Crystal  System  Theory  Remark  Result
amorphous Al2O3 bearing 7.2 OH groups per square nanometer  Cl atom (in Cl3Hf; bonded to Hf, and to Al of the surface) of the adsorbed product of the step O-H* + HfCl4 → O-HfCl3* + HCl, coverage 0.90 per nm²  PBEsol ΔSCF on r2SCAN+rVV10 geometries  its lab check passed, but had no case like this; one small patch, and a learned potential made the glass; the surface is metastable, as it has a lower form; the product may have lower forms  BE(Cl 2p3/2) relative to E_vac of the surface prior to adsorption (single-line experimental calibration) 203.62 eV
bare Ru(0001)  Cl atom (bonded to Mo, and to Ru of the surface; one of 2 alike) of intact adsorbed MoCl5, coverage 0.99 per nm²  r2SCAN ΔSCF on r2SCAN+rVV10 geometries  its lab check passed, but had no case like this  Fermi-referenced Cl 2p3/2 XPS binding energy calibrated to a single measured peak 198.64 eV
0.5 ML O(3-fold hollow)/Mo(110)-(2×1)  Cl atom (in Cl3Hf; bonded to Hf, and to Mo of the surface) of the adsorbed product of the step HfCl4 → HfCl3* + Cl*, coverage 0.89 per nm²  PBEsol ΔSCF on r2SCAN+rVV10 geometries  its lab check passed, but had no case like this; the product may have lower forms  Fermi-referenced Cl 2p3/2 XPS binding energy calibrated to a single measured peak 199.17 eV
dehydrated a-SiO2 surface carrying free OH groups (1.4 per nm²) alongside strained, exposed Si atoms  Cl atom (bonded to Al, and to Si of the surface) of intact adsorbed AlMe2Cl, coverage 0.69 per nm²  r2SCAN ΔSCF on r2SCAN+rVV10 geometries  its lab check passed, but had no case like this; one small patch, and a learned potential made the glass; the surface is metastable, as it has a lower form; at best metastable, as a reacted form is lower  BE(Cl 2p3/2) relative to E_vac of the surface prior to adsorption (single-line experimental calibration) 206.45 eV
Si(100)-(2×1), with one Cl on each dimer atom  surface Cl atom (bonded to Si; 1.7 Å below the adsorbate-free surface's top heavy atom) beside intact adsorbed RuO4, coverage 0.85 per nm²  r2SCAN ΔSCF on r2SCAN+rVV10 geometries  its lab check passed, but had no case like this; at best metastable, as a reacted form is lower; a bond of the surface opens  BE(Cl 2p3/2) relative to E_vac of the surface prior to adsorption (single-line experimental calibration) 204.71 eV
OH-terminated m-HfO2(-111) (terminal OH: 2.3 nm⁻², bridging OH: 2.3 nm⁻²)  Cl atom (bonded to Ta; Cl-Ta 2.32 Å; one of 2 alike) of intact adsorbed TaCl5, coverage 0.76 per nm²  r2SCAN ΔSCF on r2SCAN+rVV10 geometries  its lab check passed, but had no case like this; a bond of the surface opens  BE(Cl 2p3/2) relative to E_vac of the surface prior to adsorption (single-line experimental calibration) 204.07 eV
bare W(110)  Cl atom (in Cl3MoO; bonded to Mo, and to 3 W of the surface) of the adsorbed product of the step MoOCl4 → MoOCl3* + Cl*, coverage 0.88 per nm²  PBEsol ΔSCF on r2SCAN+rVV10 geometries  its lab check passed, but had no case like this; not fully relaxed in its magnetic state; the product may have lower forms  Fermi-referenced Cl 2p3/2 XPS binding energy calibrated to a single measured peak 199.69 eV
bare Ir(111) slab  Cl atom (bonded to 3 Ir of the surface) of reacted GaCl3 (split into Cl2Ga (on Ir) and Cl (on Ir)), coverage 0.98 per nm²  RPBE ΔSCF on r2SCAN+rVV10 geometries  its lab check passed, but had no case like this; other products may be lower  Fermi-referenced Cl 2p3/2 XPS binding energy calibrated to a single measured peak 198.84 eV